Calculations on the dissociation of acac* to CH3CCHC(CH3)O* + O* on the Ni2Al3(10-11) surface with Al termination (acac: acetylacetonate) with harmonic transition-state theory on rev-vdW-DF2 (remark: this method missed its lab check on barriers) yield a log10(k1/s⁻¹), forward step, T = 200 °C of 10.3, a log10(k1/s⁻¹), forward step, T = 300 °C of 10.7, a log10(k1/s⁻¹), forward step, T = 400 °C of 11.0 and a common logarithm of the rate constant of the back reaction in s⁻¹ per site, at 300 °C and unit coverages of -0.7.